First-principles data

Crystal  Space group  Case  Method  Result
ordered Cd₀.₅Zn₀.₅SiAs₂(1 1 0) surface  I4̄  As-terminated, with ZnSi beneath and, on the other side, CdSiAs₂-terminated, with As beneath  DFT-r2SCAN  mean E_surf 0.67 J m-2; depth of empty surface states below the conduction band minimum 0.51 eV; average isotropic surface stress (positive = tensile) 0.9 N/m
HfZr₂FeCu₂Al₃(0 1 1) surface  Amm2  Al-terminated, with ZrFeAl, Al, Cu and Hf beneath and, on the other side, Cu-terminated, with Zr beneath  DFT-r2SCAN  mean E_surf 1.98 J m-2; average isotropic surface stress (positive = tensile) 1.8 N/m